Computed values

Compound	Space group	Functional	D(EF) [per eV per atom]
monoclinic BiNi2Te3	C2/m	r²SCAN+rVV10	0.35